optB88-vdW predicts that La2 Pd1 Rh3 Ti4 (Amm2) (remark: doubtful: it includes the strain energy of another functional's geometry) has a formation energy from the elements of -0.7 eV atom⁻¹.